Q: What does rev-vdW-DF2 give for the band of the antisymmetric deformation of SiH3 bonded to O (the lower in wavenumber of 2 such; one mode per cell) at the reacting site after the step O-H* + SiH3(NiPr2) → O-SiH3* + HNiPr2 on InGaZnO4 (amorphous, surface OH: 6.9 nm⁻²) (slab model with a cell area of 1.2 nm²) (remark: such values missed their lab check in r2SCAN+rVV10; one small patch, and a learned potential made the glass; the product may have lower forms)?
A: The vibrational frequency in the harmonic approximation is 908 cm⁻¹.

Q: What does r²SCAN+rVV10 give for a gain peak (mostly the C-O stretch of CO bonded to Mo; the highest in wavenumber of 4 such) in the infrared difference spectrum (after less before, reacting groups only, field normal to the surface, 20 cm-1 line width) of the step Mo(CO)6 → Mo(CO)5* + CO on α-cristobalite SiO2(101) surface with 4.9 single silanol groups per nm² (slab model with a cell area of 1.6 nm²) (remark: such values missed their lab check in r2SCAN+rVV10; the product may have lower forms)?
A: The vibrational frequency in the harmonic approximation is 2137 cm⁻¹.

Task: estimate the RPBE at r²SCAN's lattice result for Hf on La's site next to interstitial O in hexagonal La2O3 (P-3m1) (charge +1, at a 6-fold site of O, C1 symmetry, local vibrational mode: the only one found about its light atoms, mainly a stretch of O-O) (remark: its lab check passed, but had no case like this).
Answer: vibrational frequency in the harmonic approximation 866 cm⁻¹

Task: estimate the rev-vdW-DF2 result for the band of the Al-O stretch of OH bonded to two Al and Ru (2 modes per cell) at the reacting site after the step O-H* + Ru(EtCp)2 → O-Ru(EtCp)* + EtCpH on hydroxylated α-Al2O3(0001), with 15.3 bridging OH per nm² (1.4 nm² cell) (remark: such values missed their lab check in r2SCAN+rVV10; the product may have lower forms; less sure, as it couples to atoms that were held).
Answer: harmonic band position averaged over modes with intensities as weights 634 cm⁻¹

Q: What does RPBE at r²SCAN's lattice give for a Cd dopant on an In site complexed with a P-on-In antisite defect in zinc-blende InP (charge -1, C1 symmetry, local vibrational mode: the highest of 10)?
A: The ω_harm (64-site cell, 1 k-point) is 412 cm⁻¹.

Task: estimate the r²SCAN+rVV10 result for the band of the Rh-O stretch of O bonded to Mo and Rh (one mode per cell) at the reacting site after the step MoO2Cl* → MoO2* + Cl* (earlier: MoO2Cl2 dissociates at its bond to Cl) on clean Rh(111) (slab model with a cell area of 1.0 nm²) (remark: such values missed their lab check in r2SCAN+rVV10; the product may have lower forms).
Answer: vibrational frequency in the harmonic approximation 350 cm⁻¹

Q: What does DFT (PBEsol) give for the band of the antisymmetric N-H stretch of weakly hydrogen-bonded NH2 bonded to Si (one mode per cell) at the reacting site after the step N-H* + N-Hf(NH2)3* → (N)2Hf(NH2)2* + NH3 (earlier: HfCl4 binds at N-H and loses Cl as HCl, then NH3 replaces the grafted group's Cl with NH2, releasing HCl (three times)) on β-Si3N4(0001) with 6.0 NH2/nm² and 6.0 NH/nm² (slab model with a cell area of 1.5 nm²) (remark: such values missed their lab check in r2SCAN+rVV10; the product may have lower forms)?
A: The vibrational frequency in the harmonic approximation is 3524 cm⁻¹.

Q: What does HSE06-D3(BJ) give for the band of the antisymmetric C-H stretch of CH3 bonded to N (the highest in wavenumber of 3 such; one mode per cell) at the reacting site after the step Hf(NMe2)4 → Hf(NMe2)3* + NMe2* on bare AlN(10-10) (0.9 nm² cell) (remark: the product may have lower forms)?
A: The vibrational frequency in the harmonic approximation is 3135 cm⁻¹.

Task: estimate the DFT (PBEsol) result for the band of the rock of CH3 bonded to Si (mixed with the antisymmetric Si-C stretch of CH3 bonded to Si; bend of OH bonded to two Zr; the 3rd highest in wavenumber of 3 such; 2 modes per cell) at the reacting site after the step O-H* + SiMe3(NMe2) → O-SiMe3* + HNMe2 on OH-terminated monoclinic ZrO2(001) (7.5 bridging OH nm⁻²) (slab model with a cell area of 1.1 nm²) (remark: such values missed their lab check in r2SCAN+rVV10; the product may have lower forms).
Answer: harmonic band position averaged over modes with intensities as weights 697 cm⁻¹

Q: What does DFT (PBEsol) give for the band of the in-plane vibration of H bonded to three Ru (the higher in wavenumber of 2 such; one mode per cell) at the reacting site after the step RuCp2 → C10H9Ru* + H* (RuCp2 dissociates at a C-H bond of a ring) on Ru(0001), with a quarter layer of O in hcp hollows (2×2) (1.0 nm² cell) (remark: such values missed their lab check in r2SCAN+rVV10; the product may have lower forms)?
A: The vibrational frequency in the harmonic approximation is 914 cm⁻¹.

Q: What does r2SCAN meta-GGA give for a Cu dopant on a Ga site complexed with an interstitial H atom in cubic GaAs (charge -1, C3v symmetry, local vibrational mode: the 2nd highest of 2, a bend or wag of H across its bonds to As and Cu, 2-fold degenerate) (remark: less sure, as it changed much with one k-point)?
A: The vibrational frequency in the harmonic approximation is 400 cm⁻¹.

Q: What does r²SCAN+rVV10 give for the band of the symmetric C-H stretch of CH3 bonded to Si (one mode per cell) at the reacting site after the step SiH3CH3(g) → SiH2CH3* + H* (at the two atoms of one dimer (bare Ge and bare Ge)) on clean 2×1-reconstructed Ge(001) surface (slab model with a cell area of 2.6 nm²) (remark: the product may have lower forms)?
A: The vibrational frequency in the harmonic approximation is 3007 cm⁻¹, the Morse-corrected vibrational frequency is 2878 cm⁻¹ and the vibrational wavenumber in the harmonic approximation with hydrogen exchanged for deuterium is 2159 cm⁻¹.

Q: What does rev-vdW-DF2 give for the band of the torsion of OH bonded to Ti (the lower in wavenumber of 2 such; 2 modes per cell) on anatase TiO2(001) bearing 4.7 terminal OH per nm² (slab model with a cell area of 1.3 nm²) (remark: such values missed their lab check in r2SCAN+rVV10; the real surface's full reconstruction is left out)?
A: The harmonic band position averaged over modes with intensities as weights is 545 cm⁻¹.

Task: estimate the rev-vdW-DF2 result for the band of the bend of OH bonded to two Hf (mixed with the skeletal bend at Mo bonded to five F and two O; symmetric Mo-F stretch of F bonded to Hf and Mo; the lower in wavenumber of 2 such; one mode per cell) at the reacting site before the step O-MoF5* + H2O → O-MoF4(OH)* + HF (earlier: MoF6 binds at O-H and loses F as HF) on hydroxylated m-HfO2(-111) surface (OH coverage: 2.3 nm⁻² terminal, 2.3 nm⁻² bridging) (slab model with a cell area of 1.3 nm²) (remark: such values missed their lab check in r2SCAN+rVV10; other bonds also changed, which the equation doesn't show; less sure, as it couples to atoms that were held).
Answer: vibrational frequency in the harmonic approximation 345 cm⁻¹

Task: estimate the DFT (PBEsol) result for a F dopant on a S site complexed with an O dopant on a S site in molybdenite (MoS2) (P63/mmc) (2H polytype, at the measured lattice, charge +1, C3v symmetry, local vibrational mode: the 3rd highest of 3, mostly of atoms other than the defect's O and F, in a phonon gap) (remark: its lab check passed, but had no case like this).
Answer: vibrational frequency in the harmonic approximation 252 cm⁻¹

Q: What does r2SCAN meta-GGA give for an O dopant on a N site complexed with an interstitial H atom in BN (F-43m) (charge 0, C3v symmetry, local vibrational mode: the highest of 2, mainly a stretch of B-H)?
A: The vibrational frequency in the harmonic approximation is 3079 cm⁻¹, the ω_harm (defect H → D) is 2245 cm⁻¹ and the harmonic wavenumber ω for ¹⁰B labeling of a single ¹¹B site located 1.12 Å from the defect H atom is 3087 cm⁻¹.

Task: estimate the r2SCAN meta-GGA result for a Be dopant on a Ga site complexed with a Sb-site vacancy in GaSb-I (charge +2, C3v symmetry, local vibrational mode: the 2nd highest of 2).
Answer: vibrational frequency in the harmonic approximation 268 cm⁻¹ and ω_harm (64-site cell, 1 k-point) 271 cm⁻¹

Q: What does r²SCAN+rVV10 give for the band of the symmetric Si-Cl stretch of Cl bonded to Si (mixed with the motion of the slab's own bonds; Si-Si stretch of Si bonded to three Cl and Si; the lower in wavenumber of 2 such; one mode per cell) at the reacting site after the step SiHCl3(g) → SiCl3* + H* (at the two atoms of one dimer (bare Si and bare Si)) on clean 2×1-reconstructed Si(001) surface (slab model with a cell area of 2.4 nm²) (remark: the product may have lower forms; less sure, as it couples to atoms that were held)?
A: The vibrational frequency in the harmonic approximation is 375 cm⁻¹ and the vibrational wavenumber in the harmonic approximation with hydrogen exchanged for deuterium is 373 cm⁻¹.

Q: What does r²SCAN+rVV10 give for the band of the O-H stretch of OH bonded to three Mo (one mode per cell) at the reacting site after the step H2O → OH* + H* (H2O dissociates at a bond to H) on Mo(110)-(2×1)-O with O in threefold hollows at half-monolayer coverage (slab model with a cell area of 1.1 nm²) (remark: such values missed their lab check in r2SCAN+rVV10; the product may have lower forms)?
A: The vibrational frequency in the harmonic approximation is 3683 cm⁻¹, the Morse-corrected vibrational frequency is 3482 cm⁻¹ and the vibrational wavenumber in the harmonic approximation with hydrogen exchanged for deuterium is 2681 cm⁻¹.

Q: What does PBEsol at r²SCAN's lattice give for a Be dopant on a Ga site complexed with a F dopant on a N site in wurtzite GaN (charge +1, Cs symmetry, local vibrational mode: the 2nd highest of 5) (remark: may lie within the host's longitudinal optical band)?
A: The vibrational frequency in the harmonic approximation is 773 cm⁻¹.

Q: What does r2SCAN meta-GGA give for substitutional Sn complexed with a native C interstitial in cubic diamond (C) (charge +1, Cs symmetry, further mode above the host's phonon bands: the 4th highest of 4 calculated, largest on a C with 4 C as neighbours) (remark: the defect has a further local mode, which wasn't calculated)?
A: The vibrational frequency in the harmonic approximation is 1381 cm⁻¹.

Q: What does PBEsol at r²SCAN's lattice give for a P dopant on a Si site complexed with an interstitial N atom in 4H-SiC (P63mc) (4H polytype, charge +1, C1 symmetry, local vibrational mode: the 2nd highest of 4, mainly a stretch of C-P)?
A: The vibrational frequency in the harmonic approximation is 1006 cm⁻¹.

Q: What does r2SCAN meta-GGA give for a N dopant on an O site complexed with a P dopant on a Si site in zircon (ZrSiO4) (charge 0, Cs symmetry, local vibrational mode: the 2nd highest of 2, in a phonon gap) (remark: its lab check passed, but had no case like this; may lie within the host's longitudinal optical band)?
A: The vibrational frequency in the harmonic approximation is 698 cm⁻¹ and the harmonic frequency ω with nitrogen-15 substituted for the defect's nitrogen-14 atom is 693 cm⁻¹.

Task: estimate the rev-vdW-DF2 result for the band of the S-H stretch of hydrogen-bonded SH2 bonded to Zn (the lower in wavenumber of 2 such; one mode per cell) at the reacting site before the step S-H* + MoO2Cl2 → S-MoO2Cl* + HCl on ZB ZnS(110) at a coverage of 1 H2S per top-layer Zn (2/3 as H2S*, 1/3 as SH* + H*) (slab model with a cell area of 1.2 nm²).
Answer: vibrational frequency in the harmonic approximation 2106 cm⁻¹